Calculated properties

We ran PBEsol on a (0001) slab of Zr8C7Sb2 [P-3m1, trigonal] and found that its specific surface energy is 0.08 J/m^2.

We ran r²SCAN on a (01-12) slab of ZrSc2BiS2 [P-3m1, trigonal] and found that its specific surface energy is 0.50 J/m^2.

We ran r²SCAN on the (001) surface of TaNiRh [I4mm] (no spin) and found that its specific surface energy is 2.37 J/m^2.

When the (001) surface of Cu15TaNb4S20 [P-42m] (another cut) is calculated with r²SCAN (remark: may be polar), the specific surface energy is 0.72 J/m^2.